First-principles data

- Ga5AlN4P2 (P3m1), -3% biaxial strain in the (0001) plane: PBE perpendicular strain ε_⊥ along the (0001) normal 1.772 %
- CNTi2 (R-3m, No. 166), +2% (0001) biaxial strain: PBEsol perpendicular strain ε_⊥ along the (0001) normal -1.127 %
- Li3Ni3O8Te (R-3m, No. 166), -2.4% (0001) biaxial strain: PBEsol perpendicular strain ε_⊥ along the (0001) normal 1.302 %
- NbSe8W3 (P-6m2, No. 187), +1% (0001) biaxial strain: r2SCAN+rVV10 perpendicular strain ε_⊥ along the (0001) normal -0.412 %
- BiPtSb (R3, No. 146), -1.5% (0001) biaxial strain: r2SCAN perpendicular strain ε_⊥ along the (0001) normal 1.535 %
- β-gallium(II) sulfide (P63/mmc, No. 194), +2% (0001) biaxial strain: PBE+D3(BJ) perpendicular strain ε_⊥ along the (0001) normal -1.120 %
- Mo3S7SeW (P3m1, No. 156), -1% (0001) biaxial strain: PBE+D3(BJ) perpendicular strain ε_⊥ along the (0001) normal 0.354 %
- Ge2SbScTe5 (P3m1, No. 156), -0.5% (0001) biaxial strain: rev-vdW-DF2 perpendicular strain ε_⊥ along the (0001) normal 0.416 %
- AlBN2 (P3m1), -1.6% biaxial strain in the (0001) plane: PBEsol perpendicular strain ε_⊥ along the (0001) normal 0.562 %
- W2MoN3 (P-6m2), -2% biaxial strain in the (0001) plane: PBEsol perpendicular strain ε_⊥ along the (0001) normal 1.387 %
- S3SeSnZr (P3m1, No. 156), +1.5% (0001) biaxial strain: r2SCAN+D3(BJ) perpendicular strain ε_⊥ along the (0001) normal -0.982 %
- MoSe4Ta (P-3m1, No. 164), -0.75% (0001) biaxial strain: PBE+D3(BJ) perpendicular strain ε_⊥ along the (0001) normal 0.209 %
- TaNbCN (P3m1), +2.4% biaxial strain in the (0001) plane: PBEsol perpendicular strain ε_⊥ along the (0001) normal -1.421 %
- Ge2As2Te5 (P-3m1), -2% biaxial strain in the (0001) plane: rev-vdW-DF2 perpendicular strain ε_⊥ along the (0001) normal 2.379 %
- Mo3S8Ta (P-6m2, No. 187), +3% (0001) biaxial strain: PBE+D3(BJ) perpendicular strain ε_⊥ along the (0001) normal -0.821 %
- beta-diniobium nitride, -1.2% (0001) biaxial strain: PBEsol perpendicular strain ε_⊥ along the (0001) normal 0.970 %
- N3Sc2Y (P-3m1, No. 164), -3% (0001) biaxial strain: PBEsol perpendicular strain ε_⊥ along the (0001) normal 1.453 %
- indium monoselenide (R3m, No. 160), +0.75% (0001) biaxial strain: PBE+D3(BJ) perpendicular strain ε_⊥ along the (0001) normal -0.599 %
- HgZn2O3 (R3), +2.4% biaxial strain in the (0001) plane: PBEsol perpendicular strain ε_⊥ along the (0001) normal -2.347 %
- TaNbC2 (P-6m2), -0.8% biaxial strain in the (0001) plane: PBE perpendicular strain ε_⊥ along the (0001) normal 0.260 %
- 14H-SiC (P3m1), -1.6% biaxial strain in the (0001) plane: PBEsol perpendicular strain ε_⊥ along the (0001) normal 0.371 %
- C3MoN3Nb5 (P3m1, No. 156), +1.5% (0001) biaxial strain: r2SCAN perpendicular strain ε_⊥ along the (0001) normal -0.820 %
- TiSnTaS6 (P3m1), +1% biaxial strain in the (0001) plane: r2SCAN+D3(BJ) perpendicular strain ε_⊥ along the (0001) normal -0.540 %
- α-silicon nitride (P31c, No. 159), -1.5% (0001) biaxial strain: PBEsol perpendicular strain ε_⊥ along the (0001) normal 0.911 %
- ScGaN2 (R-3m), -1% biaxial strain in the (0001) plane: PBEsol perpendicular strain ε_⊥ along the (0001) normal 0.487 %
- wurtzite indium arsenide (P63mc, No. 186), -4.5% (0001) biaxial strain: PBE perpendicular strain ε_⊥ along the (0001) normal 2.520 %
- Cd2IP (R3m, No. 160), -1.5% (0001) biaxial strain: PBEsol perpendicular strain ε_⊥ along the (0001) normal 0.963 %
- CSiSn2 (R3m, No. 160), +0.5% (0001) biaxial strain: PBE perpendicular strain ε_⊥ along the (0001) normal -0.198 %
- Ge3Si (P3m1, No. 156), +3% (0001) biaxial strain: PBEsol perpendicular strain ε_⊥ along the (0001) normal -0.913 %
- Ge2SiSn (R3m, No. 160), +0.8% (0001) biaxial strain: PBE perpendicular strain ε_⊥ along the (0001) normal -0.319 %
- C3CrMoTa (P3m1, No. 156), +2% (0001) biaxial strain: PBE perpendicular strain ε_⊥ along the (0001) normal -1.818 %
- MoRh3Zr2 (R-3m, No. 166), -3% (0001) biaxial strain: PBE perpendicular strain ε_⊥ along the (0001) normal 2.538 %